Calculated properties

Pd6CoPtNi4 in Amm2 / PET-OMat-S (machine-learned potential) / E_form 0.02 eV per atom
MnHg3Se4 in P-43m, -0.5% isotropic strain within the (111) plane / GGA-PBEsol / near-Fermi-level density of states (DOS, window half-width ≈ 0.2 eV) 0.062 states/eV per atom / spin polarisation of the electronic states near the Fermi level 61.44 % / maximum spin magnetic moment on a single atom 4.135 μB / magnetocrystalline anisotropy energy (positive for an easy axis) 0.000 meV atom⁻¹ / MAE per unit volume (positive for easy-axis anisotropy) 0.003 MJ/m³ / strain energy per atom 0.388 meV atom⁻¹